Simulation summary

crystal & system & theory & remark & minimum bond length d(Sn–S) for Sn in 5-fold coordination [Å] & longest Sn–S bond length (5-fold coordinated Sn) [Å] & Sn–Se bond length at 5-coordinated Sn [Å] & Ge–S bond length at 5-coordinated Ge [Å] & minimum bond length d(Ge–Se) for Ge in 5-fold coordination [Å] & longest Ge–Se bond length (5-fold coordinated Ge) [Å] \\
\hline
an SnS-type monolayer of SnGeSSe (Ge and Se above, Sn and S below) & relaxed from a polar start & r2SCAN+rVV10 & not checked against measurements & 2.64 & 3.38 & 2.70 & 2.38 & 2.59 & 3.38 \\